Computed values

compound, space group, method, remark, formation enthalpy [eV per atom]
Ca4Ni, Pm-3m, DFT (LDA), -, -0.05
SiC3, P31m, DFT (LDA), -, 0.29
Ni2TaAl3, Cmmm, PET-OMat-S (machine-learned potential), -, -0.37
MnFe3Ni2Ge2, Fmmm, DFT (LDA), doubtful: it includes the strain energy of another functional's geometry, -0.16
Cs2H4AsP, Imm2, RPA@r²SCAN, -, -0.33
Ge2O3, R-3, DFT (LDA), doubtful: it includes the strain energy of another functional's geometry, -1.76
ZrSn2S2Se4, C2/m, rVV10, -, -0.66
WHfSe3Te, P3m1, hybrid DFT (HSE06), doubtful: it includes the strain energy of another functional's geometry, -0.70